Simulation summary

Compound, Symmetry, System, Functional, Remark, Result
Al, Fm-3m, "F-O pair (F off-centre on a vacant Al site and interstitial O), 108-site supercell, 2.67 Å apart, sharing no host neighbours, F beside 3 Al, O beside 3 Al", DFT (r2SCAN), "not checked against measurements; may include binding to the vacancy beside F; the interaction reaches far, so further shells and periodic images may matter", "E_bind (> 0 attractive, < 0 repulsive) 0.278 eV"
one K atom on a substrate-free InSe single layer with an isolated Se vacancy in the uppermost Se plane, -, -, HSE06+rVV10 on r²SCAN+rVV10 geometries, the same calculation in r2SCAN+rVV10 missed its lab check, "binding strength at the deepest site, measured from the isolated atom (positive if bound) 2.38 eV; ETS (through-sheet penetration, free atom = 0) 0.86 eV; energy at the most stable site relative to an adatom on the pristine sheet -0.80 eV; energy difference between the penetration transition state and an adatom on the pristine sheet, positive if the transition state is higher 2.44 eV"
V adatom on free-standing h-BN monolayer containing a four-atom nanopore (one N and its three nearest neighbours) with O in place of its 6 rim atoms, -, -, RPBE on r²SCAN+rVV10 geometries, the same calculation in r2SCAN+rVV10 missed its lab check, "binding strength at the deepest site, measured from the isolated atom (positive if bound) 0.21 eV; ETS (through-sheet penetration, free atom = 0) 0.08 eV; energy at the most stable site relative to an adatom on the pristine sheet 0.07 eV; energy difference between the penetration transition state and an adatom on the pristine sheet, positive if the transition state is higher 0.36 eV"
Cu, Fm-3m, "Al-Ti pair (Al on Cu's site and Ti on Cu's site), 108-site supercell, 3.55 Å apart, on lattice sites 3.57 Å apart, sharing 4 host neighbours", PBEsol on rescaled r²SCAN geometries, the same calculation in r2SCAN missed its lab check on indium's pairs in Cu and Ag, "E_bind (> 0 attractive, < 0 repulsive) 0.030 eV"
one Cl atom on free-standing graphene with a six-atom hole (one ring) whose 6 rim atoms each carry one H, -, -, RPBE-D3(0) on r²SCAN+rVV10 geometries, barely checked against measurements, "E_bind at the global-minimum site (free-atom reference, bound states positive) 1.69 eV; energy relative to ½ Cl2 (at its deepest site) -0.39 eV"
single antimony adatom on a suspended hexagonal SiO₂ bilayer without defects, -, -, r²SCAN+rVV10, this method missed its lab check, "binding strength at the deepest site, measured from the isolated atom (positive if bound) 0.15 eV; energy at the most stable site relative to bulk Sb 2.64 eV"
lone Mo atom on a substrate-free pristine 1T-TiS₂ single layer, -, -, rev-vdW-DF2 on r²SCAN+rVV10 geometries, the same calculation in r2SCAN+rVV10 missed its lab check, "binding strength at the deepest site, measured from the isolated atom (positive if bound) 5.57 eV; ETS (through-sheet penetration, free atom = 0) -3.91 eV"
single Au atom on freestanding pristine monolayer WS₂ in the 1H phase, -, -, HSE06+rVV10 on r²SCAN+rVV10 geometries, the same calculation in r2SCAN+rVV10 missed its lab check, "binding strength at the deepest site, measured from the isolated atom (positive if bound) 0.73 eV; ETS (through-sheet penetration, free atom = 0) 6.15 eV"
Sb adatom on a free-standing 1H-TaS₂ monolayer containing a single top-layer S vacancy, -, -, rev-vdW-DF2, the same calculation in r2SCAN+rVV10 missed its lab check, "binding strength at the deepest site, measured from the isolated atom (positive if bound) 2.88 eV; ETS (through-sheet penetration, free atom = 0) 1.10 eV; energy at the most stable site relative to bulk Sb 0.04 eV; energy change on moving one Sb atom from the bulk to the transition state for crossing the sheet 4.03 eV; energy at the most stable site relative to an adatom on the pristine sheet -0.42 eV; energy difference between the penetration transition state and an adatom on the pristine sheet, positive if the transition state is higher 3.56 eV"
In single atom on defective free-standing 1H-WSe₂ monolayer with a seven-atom vacancy (1 W + its 6 Se neighbours), -, -, HSE06+rVV10 on r²SCAN+rVV10 geometries, the same calculation in r2SCAN+rVV10 missed its lab check; the empty opening is metastable, "binding strength at the deepest site, measured from the isolated atom (positive if bound) 6.15 eV; energy at the most stable site relative to an adatom on the pristine sheet -5.27 eV"
one Mo atom on free-standing monolayer 1H-MoS2 with a vacancy of one Mo and three of its S neighbours (cut from the upper face), -, -, HSE06+rVV10 on r²SCAN+rVV10 geometries, the same calculation in r2SCAN+rVV10 missed its lab check, "binding strength at the deepest site, measured from the isolated atom (positive if bound) 6.95 eV; energy at the most stable site relative to an adatom on the pristine sheet -5.74 eV"
"one Ag adatom on free-standing monolayer 1H-MoS₂ with two S vacancies, one per face at the closest possible separation, under 4% biaxial tensile strain", -, -, HSE06+rVV10 on r²SCAN+rVV10 geometries, the same calculation in r2SCAN+rVV10 missed its lab check, "binding strength at the deepest site, measured from the isolated atom (positive if bound) 3.17 eV; ETS (through-sheet penetration, free atom = 0) -1.78 eV; energy at the most stable site relative to an adatom on the pristine sheet -1.98 eV; energy difference between the penetration transition state and an adatom on the pristine sheet, positive if the transition state is higher -0.59 eV"
one Na atom on free-standing graphene with a divacancy rebuilt as three pentagons and three heptagons, -, -, rev-vdW-DF2 on r²SCAN+rVV10 geometries, the same calculation in r2SCAN+rVV10 missed its lab check, "binding strength at the deepest site, measured from the isolated atom (positive if bound) 1.91 eV; ETS (through-sheet penetration, free atom = 0) 7.16 eV; energy at the most stable site relative to an adatom on the pristine sheet -1.20 eV; energy difference between the penetration transition state and an adatom on the pristine sheet, positive if the transition state is higher 7.87 eV"
one bismuth atom on free-standing graphene with a six-atom hole (one ring) whose 6 rim atoms are replaced by oxygen, -, -, r²SCAN+rVV10, this method missed its lab check, "binding strength at the deepest site, measured from the isolated atom (positive if bound) 0.22 eV; energy at the most stable site relative to bulk Bi 2.33 eV; energy at the most stable site relative to an adatom on the pristine sheet -0.04 eV"
one Pt atom on a free-standing 1H-MoTe₂ sheet with an isolated Mo vacancy, -, -, RPBE on r²SCAN+rVV10 geometries, the same calculation in r2SCAN+rVV10 missed its lab check, "binding strength at the deepest site, measured from the isolated atom (positive if bound) 6.46 eV; energy at the most stable site relative to an adatom on the pristine sheet -3.82 eV"
K adatom on suspended graphene with a double vacancy in which 4 of the edge carbons are substituted by O, -, -, r²SCAN+rVV10, this method missed its lab check, "binding strength at the deepest site, measured from the isolated atom (positive if bound) 2.01 eV; ETS (through-sheet penetration, free atom = 0) 1.49 eV; energy at the most stable site relative to bulk K -1.09 eV; energy change on moving one K atom from the bulk to the transition state for crossing the sheet 2.41 eV; energy at the most stable site relative to an adatom on the pristine sheet -0.55 eV; energy difference between the penetration transition state and an adatom on the pristine sheet, positive if the transition state is higher 2.95 eV"
one Pd atom adsorbed on 2% biaxially tensile-strained free-standing monolayer h-BN with a single B vacancy, -, -, HSE06+rVV10 on r²SCAN+rVV10 geometries, the same calculation in r2SCAN+rVV10 missed its lab check, "binding strength at the deepest site, measured from the isolated atom (positive if bound) 5.52 eV; ETS (through-sheet penetration, free atom = 0) -4.15 eV; energy at the most stable site relative to an adatom on the pristine sheet -4.44 eV; energy difference between the penetration transition state and an adatom on the pristine sheet, positive if the transition state is higher -3.07 eV"
single Sc atom on freestanding pristine monolayer MoSe₂ in the 1H phase, -, -, r²SCAN+rVV10, this method missed its lab check; a lower state that displaces an atom of the sheet isn't counted, "binding strength at the deepest site, measured from the isolated atom (positive if bound) 2.00 eV; energy at the most stable site relative to bulk Sc 2.19 eV"
single Mg adatom on a free-standing h-BN monolayer containing a single N vacancy, -, -, rev-vdW-DF2 on r²SCAN+rVV10 geometries, the same calculation in r2SCAN+rVV10 missed its lab check, "binding strength at the deepest site, measured from the isolated atom (positive if bound) 0.55 eV; ETS (through-sheet penetration, free atom = 0) 2.85 eV; energy at the most stable site relative to an adatom on the pristine sheet -0.40 eV; energy difference between the penetration transition state and an adatom on the pristine sheet, positive if the transition state is higher 3.00 eV"
"one In atom on free-standing monolayer 1H-MoS2 with one S vacancy in the upper face, at 4% biaxial tension", -, -, RPBE on r²SCAN+rVV10 geometries, the same calculation in r2SCAN+rVV10 missed its lab check, "binding strength at the deepest site, measured from the isolated atom (positive if bound) 1.78 eV; ETS (through-sheet penetration, free atom = 0) 2.77 eV"
"one Li adatom on free-standing monolayer 1H-MoS₂ with two S vacancies, one per face at the closest possible separation, under 2% biaxial tensile strain", -, -, HSE06+rVV10 on r²SCAN+rVV10 geometries, the same calculation in r2SCAN+rVV10 missed its lab check, "binding strength at the deepest site, measured from the isolated atom (positive if bound) 2.97 eV; energy at the most stable site relative to an adatom on the pristine sheet -0.68 eV"
"1T-SnS₂ monolayer, free-standing, with one top-side S point vacancy and one Cr atom", -, -, RPBE on r²SCAN+rVV10 geometries, the same calculation in r2SCAN+rVV10 missed its lab check; a lower state that displaces an atom of the sheet isn't counted, "binding strength at the deepest site, measured from the isolated atom (positive if bound) 3.93 eV; energy at the most stable site relative to an adatom on the pristine sheet -1.00 eV"
single Ni atom on freestanding pristine monolayer MoSe₂ in the 1H phase, -, -, RPBE on r²SCAN+rVV10 geometries, the same calculation in r2SCAN+rVV10 missed its lab check, "binding strength at the deepest site, measured from the isolated atom (positive if bound) 2.26 eV; ETS (through-sheet penetration, free atom = 0) -0.56 eV"
lone V atom on a substrate-free pristine 1T-PtS₂ single layer, -, -, HSE06+rVV10 on r²SCAN+rVV10 geometries, the same calculation in r2SCAN+rVV10 missed its lab check, "binding strength at the deepest site, measured from the isolated atom (positive if bound) 4.13 eV; ETS (through-sheet penetration, free atom = 0) -2.00 eV"
Ru single atom on free-standing 1L 1T-PtSe₂ with one V_Pt, -, -, HSE06+rVV10 on r²SCAN+rVV10 geometries, the same calculation in r2SCAN+rVV10 missed its lab check; a much deeper state that heals the lattice may be missing; a lower state that displaces an atom of the sheet isn't counted, "binding strength at the deepest site, measured from the isolated atom (positive if bound) 6.26 eV; energy at the most stable site relative to an adatom on the pristine sheet -3.72 eV"
one Mg atom on free-standing graphene with a divacancy, -, -, RPBE on r²SCAN+rVV10 geometries, the same calculation in r2SCAN+rVV10 missed its lab check, "binding strength at the deepest site, measured from the isolated atom (positive if bound) 0.47 eV; ETS (through-sheet penetration, free atom = 0) -0.15 eV; energy at the most stable site relative to an adatom on the pristine sheet -0.52 eV; energy difference between the penetration transition state and an adatom on the pristine sheet, positive if the transition state is higher -0.20 eV"
one Cu atom on free-standing pristine monolayer 1T-PtS2, -, -, r²SCAN+rVV10, this method missed its lab check, "binding strength at the deepest site, measured from the isolated atom (positive if bound) 2.25 eV; ETS (through-sheet penetration, free atom = 0) -0.06 eV; energy at the most stable site relative to bulk Cu 1.89 eV; energy change on moving one Cu atom from the bulk to the transition state for crossing the sheet 4.08 eV"
one Zr atom on free-standing monolayer 1H-WS2 with one S vacancy in the upper face, -, -, r²SCAN+rVV10, this method missed its lab check, "binding strength at the deepest site, measured from the isolated atom (positive if bound) 6.29 eV; ETS (through-sheet penetration, free atom = 0) 0.77 eV; energy at the most stable site relative to bulk Zr -0.33 eV; energy change on moving one Zr atom from the bulk to the transition state for crossing the sheet 6.73 eV; energy at the most stable site relative to an adatom on the pristine sheet -4.07 eV; energy difference between the penetration transition state and an adatom on the pristine sheet, positive if the transition state is higher 2.99 eV"
one Bi atom on a free-standing 1H-WSe₂ sheet with an isolated W vacancy, -, -, rev-vdW-DF2 on r²SCAN+rVV10 geometries, the same calculation in r2SCAN+rVV10 missed its lab check, "binding strength at the deepest site, measured from the isolated atom (positive if bound) 3.10 eV; ETS (through-sheet penetration, free atom = 0) -0.82 eV; energy at the most stable site relative to an adatom on the pristine sheet -2.77 eV; energy difference between the penetration transition state and an adatom on the pristine sheet, positive if the transition state is higher -0.49 eV"
Ag atom adsorbed on divacancy-defective free-standing graphene, -, -, RPBE on r²SCAN+rVV10 geometries, the same calculation in r2SCAN+rVV10 missed its lab check, "binding strength at the deepest site, measured from the isolated atom (positive if bound) 1.15 eV; ETS (through-sheet penetration, free atom = 0) 0.28 eV; energy at the most stable site relative to an adatom on the pristine sheet -1.39 eV; energy difference between the penetration transition state and an adatom on the pristine sheet, positive if the transition state is higher 0.04 eV"
"one Cu atom on a suspended 1H-MoS₂ monolayer having a single upper-face S vacancy, with 6% biaxial tensile strain", -, -, RPBE on r²SCAN+rVV10 geometries, the same calculation in r2SCAN+rVV10 missed its lab check, "binding strength at the deepest site, measured from the isolated atom (positive if bound) 2.96 eV; ETS (through-sheet penetration, free atom = 0) -1.07 eV; energy at the most stable site relative to an adatom on the pristine sheet -1.59 eV; energy difference between the penetration transition state and an adatom on the pristine sheet, positive if the transition state is higher 0.30 eV"
one magnesium atom on an unsupported 1H-MoSe₂ monolayer with a pair of selenium vacancies stacked directly above one another in the two faces, -, -, HSE06+rVV10 on r²SCAN+rVV10 geometries, the same calculation in r2SCAN+rVV10 missed its lab check, "binding strength at the deepest site, measured from the isolated atom (positive if bound) 1.64 eV; ETS (through-sheet penetration, free atom = 0) 0.14 eV; energy at the most stable site relative to an adatom on the pristine sheet -1.25 eV; energy difference between the penetration transition state and an adatom on the pristine sheet, positive if the transition state is higher 0.53 eV"